Simulation summary

rhombohedral La2O3 in R-3c, no. 167 by DFT-PBEsol -> calculated minimum direct band gap 3.974 eV [lab value: La2O3 (C-form, Ia-3): optical gap = 5.6 eV (film, onset of strong absorption, UV absorption edge)]
Ba2InO3Br in P4/nmm, +2% biaxial strain in the (001) plane, other dimensions held by evGW@r2SCAN -> calculated minimum direct band gap 4.095 eV